Relaxed structures from a DFT study of an adatom of Ag on free-standing monolayer InSe

They can include metastable forms and reference structures, such as a clean host or a free molecule. Learned potentials proposed many of the starting structures, and made any amorphous part.

A slab (AgIn72Se72, charge +1), relaxed in HSE06:
145
Lattice="24.2335 0 0 -12.1167 20.9868 0 0 0 21" pbc="T T F"
Se 0.001 2.373 7.126
Se -8.041 16.303 7.126
Se 8.043 16.302 7.125
Se 12.118 16.298 7.111
Se -10.075 19.833 7.111
Se 10.077 19.833 7.111
Se 4.047 2.338 7.183
Se 8.082 2.334 7.189
Se 12.117 2.333 7.19
Se 16.153 2.334 7.188
Se 20.188 2.338 7.182
Se -2.022 5.84 7.175
Se 2.024 5.84 7.175
Se 6.062 5.83 7.186
Se 10.099 5.829 7.19
Se 14.136 5.829 7.19
Se 18.173 5.831 7.186
Se -4.039 9.327 7.181
Se 0.001 9.33 7.177
Se 4.04 9.327 7.181
Se 8.079 9.324 7.186
Se 12.117 9.323 7.189
Se 16.156 9.325 7.186
Se -6.051 12.817 7.175
Se -2.016 12.824 7.177
Se 2.017 12.824 7.177
Se 6.052 12.817 7.175
Se 10.096 12.815 7.182
Se 14.138 12.815 7.182
Se -4.028 16.321 7.175
Se 0.001 16.323 7.181
Se 4.029 16.321 7.175
Se -6.049 19.825 7.183
Se -2.017 19.823 7.186
Se 2.018 19.823 7.186
Se 6.05 19.824 7.182
In 0.001 0.022 8.302
In -10.077 17.478 8.302
In 10.078 17.477 8.301
In 4.043 0.002 8.405
In 8.091 0.006 8.442
In 12.117 0.003 8.443
In 16.144 0.006 8.441
In 20.191 0.002 8.403
In -2.02 3.511 8.415
In 2.021 3.511 8.416
In 6.07 3.505 8.442
In 10.102 3.5 8.446
In 14.133 3.5 8.445
In 18.164 3.505 8.441
In -4.042 7 8.437
In 0.001 7.003 8.43
In 4.043 7 8.437
In 8.081 6.994 8.443
In 12.117 6.991 8.446
In 16.154 6.994 8.443
In -6.056 10.488 8.437
In -2.018 10.494 8.434
In 2.019 10.494 8.434
In 6.057 10.488 8.437
In 10.097 10.479 8.441
In 14.138 10.48 8.441
In -8.066 13.983 8.415
In -4.032 13.988 8.43
In 0.001 13.99 8.434
In 4.033 13.987 8.429
In 8.067 13.983 8.415
In 12.117 13.987 8.404
In -6.045 17.483 8.416
In -2.013 17.49 8.437
In 2.015 17.49 8.437
In 6.047 17.483 8.415
In 0.001 0.064 11.088
In -10.042 17.457 11.088
In 10.042 17.457 11.087
In 4.12 0.047 11.216
In 8.099 0.007 11.242
In 12.117 0.003 11.243
In 16.136 0.007 11.242
In 20.113 0.047 11.214
In -2.023 3.511 11.215
In 2.024 3.512 11.216
In 6.075 3.512 11.242
In 10.103 3.5 11.246
In 14.132 3.5 11.246
In 18.16 3.512 11.242
In -4.04 7 11.236
In 0.001 7.001 11.229
In 4.042 7 11.237
In 8.081 6.994 11.243
In 12.118 6.99 11.246
In 16.154 6.994 11.243
In -6.055 10.489 11.237
In -2.018 10.494 11.234
In 2.019 10.494 11.234
In 6.057 10.489 11.237
In 10.094 10.472 11.242
In 14.141 10.472 11.242
In 12.117 13.897 11.215
In -8.067 13.98 11.216
In -4.033 13.988 11.229
In 0.001 13.99 11.234
In 4.035 13.988 11.229
In 8.069 13.98 11.215
In -6.044 17.486 11.216
In -2.014 17.489 11.237
In 2.016 17.489 11.236
In 6.045 17.486 11.215
Se 12.117 16.369 12.376
Se -10.138 19.797 12.377
Se 10.137 19.798 12.375
Se 0 2.312 12.453
Se 4.036 2.341 12.492
Se 8.079 2.332 12.502
Se 12.118 2.331 12.502
Se 16.155 2.332 12.501
Se 20.199 2.341 12.491
Se -2.016 5.825 12.484
Se 2.018 5.825 12.485
Se 6.057 5.834 12.5
Se 10.097 5.83 12.502
Se 14.138 5.83 12.502
Se 18.178 5.834 12.5
Se -4.036 9.328 12.493
Se 0.001 9.326 12.489
Se 4.038 9.329 12.493
Se 8.074 9.327 12.5
Se 12.117 9.326 12.502
Se 16.161 9.327 12.5
Se -6.06 12.83 12.485
Se -2.02 12.826 12.489
Se 2.021 12.826 12.489
Se 6.062 12.83 12.484
Se 10.088 12.824 12.491
Se 14.146 12.824 12.491
Se -8.094 16.333 12.453
Se -4.043 16.323 12.485
Se 0.001 16.321 12.492
Se 4.045 16.323 12.484
Se 8.096 16.333 12.452
Se -6.052 19.813 12.492
Se -2.016 19.817 12.5
Se 2.017 19.817 12.499
Se 6.053 19.813 12.491
Ag 12.113 18.654 13.889

A slab (AgIn72Se72, charge +1), relaxed in HSE06:
145
Lattice="24.2335 0 0 -12.1167 20.9868 0 0 0 21" pbc="T T F"
Se 0 2.405 7.064
Se 12.117 16.308 7.149
Se -10.033 19.784 7.065
Se 10.034 19.784 7.065
Se 4.052 2.339 7.15
Se 8.084 2.332 7.172
Se 12.117 2.33 7.176
Se 16.149 2.332 7.173
Se 20.181 2.34 7.15
Se -2.025 5.846 7.165
Se 2.025 5.847 7.164
Se 6.062 5.834 7.171
Se 10.099 5.83 7.173
Se 14.135 5.83 7.174
Se 18.172 5.835 7.173
Se -4.04 9.331 7.176
Se 0 9.334 7.173
Se 4.04 9.331 7.175
Se 8.077 9.328 7.174
Se 12.117 9.326 7.173
Se 16.157 9.328 7.176
Se -6.055 12.822 7.176
Se -2.019 12.826 7.177
Se 2.018 12.826 7.176
Se 6.055 12.823 7.175
Se 10.095 12.82 7.171
Se 14.14 12.82 7.172
Se -8.066 16.309 7.166
Se -4.034 16.32 7.174
Se 0 16.322 7.177
Se 4.033 16.32 7.173
Se 8.066 16.31 7.165
Se -6.041 19.817 7.166
Se -2.016 19.819 7.177
Se 2.016 19.82 7.176
Se 6.041 19.817 7.165
In 0.001 0 8.098
In 4.053 0.002 8.378
In 8.092 0.004 8.429
In 12.117 0.001 8.433
In 16.142 0.004 8.429
In 20.181 0.002 8.377
In 2.028 3.508 8.376
In 6.074 3.507 8.419
In 10.103 3.502 8.429
In 14.13 3.502 8.43
In 18.159 3.507 8.42
In 22.205 3.508 8.377
In 0 7.007 8.42
In 4.049 7.005 8.427
In 8.084 6.998 8.428
In 12.117 6.995 8.429
In 16.149 6.998 8.43
In 20.184 7.005 8.429
In -6.06 10.492 8.433
In -2.02 10.497 8.431
In 2.02 10.497 8.43
In 6.06 10.492 8.431
In 10.098 10.486 8.428
In 14.136 10.486 8.429
In -4.036 13.988 8.432
In 0 13.991 8.432
In 4.036 13.988 8.43
In 8.074 13.977 8.427
In 12.117 13.972 8.419
In 16.159 13.977 8.429
In -6.048 17.483 8.421
In -2.016 17.488 8.432
In 2.016 17.488 8.431
In 6.048 17.483 8.42
In 10.093 17.475 8.376
In 14.141 17.476 8.377
In 0.001 0.002 10.865
In 4.089 0.042 11.184
In 8.09 0.004 11.229
In 12.116 0.001 11.233
In 16.143 0.004 11.229
In 20.141 0.043 11.182
In 2.08 3.522 11.182
In 6.09 3.516 11.22
In 10.105 3.502 11.229
In 14.128 3.502 11.23
In 18.143 3.516 11.222
In 22.153 3.521 11.183
In 0 6.999 11.217
In 4.048 7.004 11.227
In 8.086 7 11.228
In 12.117 6.995 11.23
In 16.148 7 11.23
In 20.185 7.004 11.229
In -6.06 10.492 11.233
In -2.019 10.495 11.231
In 2.019 10.495 11.23
In 6.06 10.492 11.231
In 10.097 10.484 11.228
In 14.136 10.484 11.229
In -4.038 13.991 11.231
In 0 13.991 11.231
In 4.037 13.99 11.23
In 8.075 13.978 11.227
In 12.117 13.954 11.22
In 16.158 13.979 11.229
In 10.107 17.422 11.181
In 14.124 17.424 11.183
In -6.056 17.487 11.219
In -2.019 17.488 11.231
In 2.018 17.488 11.231
In 6.055 17.487 11.218
Se 0 2.258 12.336
Se -10.162 19.858 12.335
Se 10.16 19.857 12.331
Se 4.05 2.339 12.471
Se 8.082 2.333 12.485
Se 12.116 2.332 12.489
Se 16.151 2.333 12.486
Se 20.184 2.338 12.472
Se -2.017 5.815 12.471
Se 2.018 5.815 12.47
Se 6.061 5.833 12.484
Se 10.098 5.83 12.486
Se 14.135 5.83 12.487
Se 18.172 5.833 12.486
Se -4.037 9.326 12.488
Se 0 9.319 12.482
Se 4.037 9.326 12.487
Se 8.077 9.327 12.487
Se 12.116 9.326 12.486
Se 16.156 9.327 12.489
Se -6.059 12.827 12.488
Se -2.02 12.825 12.487
Se 2.02 12.825 12.486
Se 6.059 12.827 12.487
Se 10.096 12.82 12.484
Se 14.137 12.821 12.485
Se -8.091 16.332 12.471
Se -4.047 16.327 12.483
Se 0 16.323 12.487
Se 4.046 16.327 12.482
Se 8.089 16.331 12.471
Se 12.115 16.309 12.472
Se -6.072 19.827 12.472
Se -2.021 19.82 12.489
Se 2.021 19.82 12.488
Se 6.072 19.826 12.472
Ag 12.107 20.979 13.936

A slab (AgIn72Se72, net moment 1 μB), relaxed in HSE06:
145
Lattice="24.2335 0 0 -12.1167 20.9868 0 0 0 21" pbc="T T F"
Se 0 2.354 7.044
Se -8.06 16.312 7.044
Se 8.059 16.312 7.044
Se 12.116 16.307 7.041
Se -10.083 19.829 7.041
Se 10.083 19.829 7.041
Se 4.042 2.345 7.059
Se 8.08 2.333 7.068
Se 12.117 2.332 7.067
Se 16.153 2.333 7.068
Se 20.191 2.345 7.059
Se -2.021 5.838 7.064
Se 2.02 5.838 7.064
Se 6.059 5.832 7.067
Se 10.097 5.83 7.067
Se 14.136 5.83 7.067
Se 18.174 5.832 7.067
Se -4.038 9.328 7.068
Se 0 9.331 7.065
Se 4.038 9.328 7.068
Se 8.076 9.326 7.067
Se 12.116 9.325 7.067
Se 16.157 9.326 7.067
Se -6.052 12.82 7.064
Se -2.017 12.824 7.065
Se 2.016 12.824 7.065
Se 6.052 12.82 7.064
Se 10.087 12.816 7.059
Se 14.146 12.816 7.059
Se -4.032 16.32 7.064
Se 0 16.322 7.068
Se 4.031 16.32 7.064
Se -6.046 19.817 7.059
Se -2.018 19.821 7.067
Se 2.017 19.821 7.067
Se 6.045 19.817 7.06
In -0.001 0.01 8.256
In 4.053 0.009 8.307
In 8.083 0.002 8.32
In 12.117 0.002 8.322
In 16.15 0.002 8.321
In 20.18 0.009 8.307
In -2.023 3.506 8.31
In 2.022 3.506 8.31
In 6.063 3.502 8.32
In 10.099 3.499 8.321
In 14.134 3.499 8.321
In 18.17 3.502 8.321
In -4.042 6.998 8.321
In 0 7.002 8.318
In 4.041 6.998 8.321
In 8.079 6.995 8.322
In 12.116 6.993 8.321
In 16.154 6.995 8.322
In -6.058 10.49 8.321
In -2.019 10.494 8.321
In 2.018 10.494 8.321
In 6.057 10.49 8.321
In 10.096 10.487 8.32
In 14.137 10.487 8.32
In -8.072 13.984 8.309
In -4.034 13.989 8.318
In 0 13.99 8.321
In 4.034 13.989 8.318
In 8.072 13.984 8.31
In 12.117 13.974 8.307
In -10.089 17.484 8.256
In -6.05 17.488 8.309
In -2.017 17.49 8.321
In 2.016 17.49 8.321
In 6.049 17.488 8.31
In 10.088 17.484 8.256
In 0 0.032 11.052
In 4.082 0.025 11.124
In 8.094 0.002 11.121
In 12.117 0 11.123
In 16.139 0.002 11.121
In 20.151 0.025 11.124
In 2.026 3.506 11.11
In 6.068 3.511 11.121
In 10.1 3.5 11.121
In 14.133 3.5 11.121
In 18.165 3.511 11.121
In 22.207 3.506 11.11
In -4.042 6.998 11.121
In 0 7 11.118
In 4.041 6.998 11.121
In 8.078 6.996 11.123
In 12.116 6.992 11.121
In 16.155 6.996 11.123
In -6.058 10.49 11.121
In -2.019 10.494 11.121
In 2.018 10.494 11.121
In 6.057 10.49 11.122
In 10.091 10.478 11.121
In 14.142 10.478 11.121
In 12.117 13.941 11.123
In -4.036 13.989 11.118
In 0 13.99 11.121
In 4.035 13.989 11.118
In 8.074 13.982 11.111
In 16.159 13.981 11.11
In -10.07 17.473 11.052
In -6.049 17.491 11.11
In -2.017 17.49 11.121
In 2.016 17.49 11.122
In 6.048 17.491 11.111
In 10.07 17.473 11.052
Se 12.116 16.362 12.349
Se -10.132 19.801 12.349
Se 10.131 19.801 12.349
Se 0 2.326 12.356
Se 4.044 2.349 12.377
Se 8.08 2.333 12.375
Se 12.116 2.332 12.377
Se 16.153 2.333 12.375
Se 20.189 2.349 12.377
Se -2.019 5.829 12.371
Se 2.018 5.829 12.372
Se 6.058 5.836 12.381
Se 10.097 5.83 12.377
Se 14.136 5.83 12.377
Se 18.174 5.836 12.38
Se -4.037 9.329 12.376
Se 0 9.328 12.375
Se 4.037 9.329 12.376
Se 8.072 9.324 12.381
Se 12.116 9.325 12.374
Se 16.161 9.324 12.38
Se -6.059 12.826 12.371
Se -2.019 12.825 12.375
Se 2.019 12.825 12.376
Se 6.058 12.827 12.372
Se 10.086 12.812 12.377
Se 14.148 12.812 12.377
Se -8.084 16.326 12.356
Se -4.04 16.323 12.371
Se 0 16.321 12.376
Se 4.04 16.323 12.372
Se 8.083 16.326 12.356
Se -6.042 19.818 12.377
Se -2.014 19.818 12.38
Se 2.013 19.818 12.381
Se 6.041 19.817 12.378
Ag 12.116 18.655 13.959

A slab (AgIn72Se72, charge -1), relaxed in r2SCAN+rVV10:
145
Lattice="24.0428 0 0 -12.0214 20.8217 0 0 0 21" pbc="T T F"
Se 7.879 16.122 7.325
Se 12.127 16.134 7.45
Se 7.997 9.22 7.536
Se 12.025 9.217 7.523
Se 16.06 9.207 7.545
Se 5.986 12.695 7.516
Se 10.019 12.702 7.509
Se 14.075 12.668 7.515
Se 7.972 2.298 7.627
Se 12.009 2.305 7.602
Se 16.048 2.312 7.62
Se 5.99 5.746 7.597
Se 18.055 5.737 7.603
Se 10.003 5.753 7.569
Se 14.028 5.756 7.573
Se -3.989 9.242 7.581
Se -0.001 9.235 7.61
Se 3.993 9.243 7.562
Se -5.991 12.719 7.563
Se -1.999 12.724 7.589
Se 1.991 12.722 7.564
Se -8.02 16.199 7.612
Se -4.016 16.204 7.605
Se -0.008 16.21 7.592
Se 3.985 16.213 7.565
Se -2.038 19.671 7.616
Se 1.998 19.678 7.6
Se -0.037 2.321 7.729
Se 3.943 2.297 7.706
Se -2.002 5.739 7.723
Se 1.984 5.748 7.706
Se 9.988 19.591 7.709
Se -10.11 19.662 7.734
Se -6.069 19.667 7.658
Se 6.064 19.72 7.708
Se 20.101 2.248 7.855
In 7.999 13.905 8.745
In 9.958 17.092 8.687
In 8.002 6.922 8.841
In 12.015 6.92 8.826
In 16.042 6.906 8.844
In -6.006 10.401 8.831
In 6.008 10.406 8.817
In 10.015 10.391 8.783
In 14.04 10.366 8.795
In 4.013 13.883 8.811
In 12.055 13.852 8.756
In 16.032 13.864 8.831
In 6.049 17.321 8.806
In 16.02 0.003 8.903
In 5.974 3.455 8.92
In 9.996 3.454 8.871
In 14.026 3.454 8.872
In 18.035 3.453 8.947
In 20.016 6.946 8.894
In 4.017 6.951 8.875
In -2 10.41 8.871
In 2.008 10.414 8.855
In -4.006 13.881 8.861
In 0.006 13.889 8.855
In -6.03 17.337 8.901
In 13.981 17.313 8.925
In -2.011 17.352 8.88
In 2.003 17.361 8.868
In -4.048 20.81 8.909
In -0.016 20.814 8.878
In 1.954 3.443 9.02
In -0.008 6.952 8.953
In -8.088 20.79 8.964
In 23.951 0.025 9.096
In -1.963 3.469 9.108
In 8.09 20.722 9.125
In 10.317 17.198 11.439
In 12.079 13.765 11.54
In 8.073 13.987 11.535
In 8.006 6.931 11.626
In 12.008 6.925 11.61
In 16.023 6.928 11.628
In 4.062 7.031 11.647
In -6.015 10.422 11.614
In 10.012 10.387 11.563
In 14.043 10.351 11.576
In 2.032 10.454 11.641
In 6.052 10.472 11.6
In 16.049 13.834 11.617
In -3.996 13.888 11.645
In 0.026 13.904 11.638
In 4.045 13.91 11.595
In 6.106 17.374 11.599
In 11.622 19.668 11.613
In 15.985 0.019 11.679
In 5.973 3.455 11.705
In 9.993 3.458 11.655
In 14.014 3.463 11.658
In 18.014 3.512 11.723
In 0.006 7.006 11.734
In 19.984 7.019 11.669
In -1.995 10.44 11.657
In 14.069 17.213 11.727
In -6.006 17.334 11.685
In -1.989 17.354 11.664
In 2.04 17.369 11.651
In -8.141 20.779 11.744
In -4.064 20.806 11.693
In -0.033 20.815 11.662
In 1.99 3.511 11.81
In -1.935 3.58 11.904
In 8.054 20.813 11.945
Se 10.016 12.705 12.799
Se 6.084 12.798 12.843
Se 8.183 16.293 12.816
Se 12.001 2.313 12.929
Se 6.017 5.798 12.936
Se 10.011 5.783 12.907
Se 14.006 5.791 12.905
Se 2.087 5.927 12.948
Se 12.014 9.245 12.86
Se 16.036 9.239 12.889
Se -4.023 9.331 12.935
Se 4.062 9.347 12.915
Se 8.022 9.257 12.874
Se 14.063 12.629 12.869
Se -5.991 12.712 12.91
Se -1.98 12.758 12.919
Se 2.047 12.772 12.901
Se -3.98 16.188 12.94
Se 0.032 16.208 12.923
Se 4.077 16.212 12.871
Se -2.033 19.663 12.945
Se 1.962 19.668 12.947
Se 3.999 2.287 13.016
Se 8.001 2.309 12.955
Se 15.998 2.328 12.971
Se 20 2.415 13.041
Se 18.003 5.839 12.969
Se -2.07 5.987 13.008
Se 0.027 9.346 12.954
Se 12.104 15.948 12.956
Se -7.939 16.092 12.974
Se -10.093 19.531 13.006
Se -6.061 19.643 12.968
Se 5.904 19.635 12.959
Se 0.078 3.06 13.517
Ag 23.162 0.833 13.589
Se 9.667 19.722 13.675

A slab (AgIn72Se72, charge -1), relaxed in r2SCAN+rVV10:
145
Lattice="24.0428 0 0 -12.0214 20.8217 0 0 0 21" pbc="T T F"
Se 7.906 16.146 6.899
Se 12.128 16.143 6.947
Se 7.988 2.304 7.145
Se 12.003 2.309 7.134
Se 16.013 2.303 7.125
Se -2.003 5.791 7.1
Se 1.993 5.769 7.141
Se 5.99 5.763 7.142
Se 10 5.768 7.114
Se 14.02 5.77 7.112
Se 18.05 5.763 7.112
Se -3.993 9.243 7.121
Se 0.006 9.25 7.13
Se 4.003 9.242 7.122
Se 8.001 9.238 7.094
Se 12.02 9.236 7.077
Se 16.051 9.228 7.084
Se -5.983 12.714 7.105
Se -1.992 12.729 7.121
Se 2.002 12.726 7.111
Se 5.998 12.704 7.089
Se 10.019 12.719 7.062
Se 14.068 12.682 7.062
Se -7.999 16.19 7.128
Se -4.001 16.2 7.132
Se 0.004 16.207 7.135
Se 3.994 16.211 7.114
Se -2.023 19.669 7.147
Se 2.006 19.675 7.145
Se -0.005 2.264 7.206
Se 3.98 2.291 7.164
Se 9.997 19.571 7.213
Se -10.09 19.657 7.217
Se -6.05 19.667 7.169
Se 20.036 2.204 7.276
Se 6.071 19.711 7.257
In 10.015 10.416 8.342
In 14.035 10.388 8.346
In 8.013 13.932 8.31
In 12.052 13.893 8.296
In 10.001 17.085 8.315
In 16.029 0.006 8.438
In -1.998 3.483 8.393
In 1.982 3.458 8.447
In 5.978 3.45 8.427
In 9.995 3.463 8.405
In 14.016 3.462 8.4
In 18.018 3.452 8.402
In -3.997 6.927 8.397
In -0.007 6.932 8.406
In 3.99 6.936 8.41
In 8 6.938 8.389
In 12.009 6.937 8.372
In 16.037 6.925 8.371
In -6.006 10.401 8.376
In -1.996 10.414 8.394
In 2.012 10.417 8.393
In 6.012 10.413 8.382
In -8.006 13.865 8.367
In -3.999 13.882 8.395
In 0.012 13.887 8.397
In 4.018 13.889 8.371
In -6.016 17.34 8.417
In 6.057 17.315 8.364
In 13.991 17.306 8.408
In -2.003 17.351 8.414
In 2.014 17.357 8.414
In -4.037 20.814 8.427
In -0.009 20.818 8.413
In -8.079 20.799 8.453
In 8.126 20.711 8.633
In 11.932 20.774 8.598
In 10.011 10.426 11.124
In 14.029 10.397 11.128
In 12.057 13.866 11.082
In 8.085 14.03 11.101
In 10.306 17.527 11.077
In 12 -0.001 11.198
In 16.008 0.028 11.214
In -1.964 3.519 11.156
In 1.999 3.509 11.235
In 5.976 3.455 11.212
In 9.989 3.469 11.189
In 13.997 3.477 11.186
In 17.931 3.567 11.175
In -3.998 6.943 11.186
In 8 6.949 11.174
In 12 6.949 11.156
In 0.004 6.959 11.196
In 4.01 6.974 11.195
In 16.01 6.968 11.154
In -6.004 10.403 11.161
In -1.99 10.427 11.177
In 2.026 10.437 11.178
In 6.042 10.466 11.165
In -7.996 13.846 11.153
In -3.992 13.885 11.181
In 0.027 13.895 11.182
In 4.045 13.909 11.155
In -6.003 17.343 11.199
In 14.046 17.265 11.21
In -1.987 17.352 11.198
In 2.044 17.367 11.198
In 6.106 17.373 11.156
In -8.129 20.801 11.235
In -4.052 20.813 11.211
In 11.63 20.138 11.342
In 8.097 20.805 11.469
Se -0.006 2.243 12.342
Se 19.972 2.477 12.44
Se 10.006 5.792 12.448
Se 14.008 5.805 12.434
Se -3.996 9.265 12.444
Se 8.026 9.269 12.433
Se 12.012 9.266 12.411
Se 16.025 9.264 12.435
Se -5.987 12.705 12.442
Se 10.028 12.745 12.358
Se 14.041 12.683 12.404
Se 2.041 12.751 12.448
Se 6.085 12.799 12.396
Se 4.072 16.215 12.432
Se 8.198 16.343 12.362
Se 3.983 2.307 12.507
Se 7.997 2.313 12.479
Se 11.996 2.321 12.465
Se 15.993 2.348 12.492
Se -1.997 5.813 12.485
Se 2.012 5.838 12.493
Se 6.005 5.79 12.461
Se 18.002 5.856 12.47
Se 0.018 9.284 12.454
Se 4.039 9.301 12.451
Se -1.981 12.737 12.455
Se -7.963 16.13 12.466
Se 12.085 16.062 12.47
Se -3.985 16.19 12.469
Se 0.03 16.204 12.464
Se -10.068 19.563 12.516
Se -6.06 19.658 12.473
Se -2.027 19.666 12.473
Se 1.98 19.678 12.481
Se 5.942 19.657 12.497
Se 9.817 20.133 13.328
Ag 22.102 1.721 14.101

A slab (AgIn72Se72, charge -1), relaxed in r2SCAN+rVV10:
145
Lattice="24.0428 0 0 -12.0214 20.8217 0 0 0 21" pbc="T T F"
Se 0.007 2.322 7.044
Se 4.023 2.304 7.01
Se 8.013 2.315 7.028
Se 12.018 2.315 7.029
Se 16.008 2.303 7.011
Se 20.022 2.323 7.043
Se -2.006 5.791 7.034
Se 1.998 5.81 7.01
Se 6.008 5.787 7.025
Se 10.015 5.786 7.024
Se 14.022 5.787 7.026
Se 18.032 5.809 7.011
Se -4.009 9.262 7.034
Se -0.003 9.262 7.033
Se 4.003 9.259 7.028
Se 8.01 9.258 7.024
Se 12.02 9.258 7.024
Se 16.027 9.259 7.029
Se -6.011 12.728 7.034
Se -2.006 12.731 7.031
Se 1.998 12.729 7.034
Se 6.005 12.727 7.027
Se 10.015 12.727 7.024
Se 14.025 12.727 7.027
Se -8.011 16.196 7.031
Se -4.007 16.196 7.03
Se -0.006 16.196 7.031
Se 3.999 16.196 7.033
Se 7.989 16.188 7.01
Se 12.04 16.188 7.008
Se -10.017 19.666 7.034
Se -6.009 19.665 7.033
Se -2.006 19.666 7.034
Se 1.997 19.665 7.034
Se 6.004 19.665 7.034
Se 10.015 19.655 7.041
In 4.009 0.006 8.302
In 8.013 0.005 8.307
In 12.018 0.005 8.308
In 16.021 0.006 8.304
In 20.033 0.003 8.294
In 24.039 0.002 8.295
In -2.007 3.473 8.297
In 2.032 3.491 8.301
In 6.007 3.472 8.3
In 10.015 3.474 8.305
In 14.024 3.472 8.301
In 17.999 3.491 8.302
In 0.001 6.947 8.303
In 4.002 6.944 8.3
In 8.012 6.945 8.298
In 12.018 6.944 8.298
In 16.028 6.943 8.301
In 20.029 6.947 8.303
In -6.015 10.414 8.308
In -2.006 10.419 8.308
In 2.002 10.414 8.308
In 6.008 10.415 8.304
In 10.015 10.414 8.297
In 14.023 10.414 8.304
In -4.008 13.885 8.309
In -0.005 13.886 8.309
In 4.005 13.883 8.307
In 8.011 13.886 8.3
In 12.019 13.886 8.299
In 16.025 13.883 8.306
In 6.006 17.348 8.304
In 10.015 17.318 8.298
In 14.023 17.348 8.302
In -6.009 17.352 8.307
In -2.006 17.353 8.309
In 1.997 17.352 8.308
In 4.01 0.011 11.091
In 8.013 0.007 11.095
In 12.017 0.006 11.095
In 16.02 0.011 11.092
In -2.006 3.488 11.088
In 2.018 3.485 11.108
In 6.022 3.471 11.087
In 10.015 3.472 11.093
In 14.009 3.471 11.088
In 18.012 3.485 11.109
In 0.006 6.946 11.092
In 8.014 6.946 11.084
In 12.016 6.946 11.084
In 20.024 6.945 11.092
In 4.009 6.958 11.087
In 16.021 6.957 11.088
In -2.006 10.417 11.095
In 2.004 10.414 11.095
In 6.006 10.415 11.092
In 10.015 10.412 11.084
In 14.024 10.415 11.092
In 18.026 10.414 11.095
In -4.009 13.885 11.096
In -0.004 13.885 11.096
In 4.006 13.881 11.094
In 8.002 13.874 11.088
In 12.028 13.873 11.086
In 16.024 13.882 11.093
In 6.011 17.346 11.092
In 10.015 17.337 11.104
In 14.019 17.346 11.09
In -6.011 17.353 11.094
In -2.007 17.354 11.096
In 1.999 17.353 11.095
In -12.012 20.818 11.086
In 7.999 20.818 11.086
Se -0.029 2.3 12.412
Se 4.028 2.318 12.373
Se 8.019 2.315 12.374
Se 12.011 2.315 12.374
Se 16.002 2.318 12.375
Se 20.061 2.3 12.414
Se -2.006 5.791 12.371
Se 2.014 5.808 12.374
Se 6.01 5.788 12.357
Se 10.015 5.79 12.363
Se 14.02 5.789 12.357
Se 18.017 5.808 12.375
Se -4.011 9.258 12.369
Se -0.002 9.258 12.369
Se 4.007 9.265 12.374
Se 8.014 9.256 12.362
Se 12.017 9.257 12.362
Se 16.024 9.266 12.374
Se -6.013 12.729 12.369
Se -2.007 12.73 12.373
Se 1.999 12.729 12.37
Se 6.001 12.722 12.374
Se 10.015 12.726 12.357
Se 14.028 12.722 12.373
Se -8.017 16.197 12.367
Se -4.008 16.197 12.372
Se -0.005 16.197 12.372
Se 4.004 16.197 12.368
Se 8.002 16.178 12.372
Se 12.028 16.178 12.37
Se -10.017 19.666 12.369
Se -6.013 19.669 12.367
Se -2.007 19.667 12.37
Se 2 19.669 12.368
Se 6.005 19.667 12.37
Se 10.015 19.701 12.412
Ag 22.038 1.15 13.992
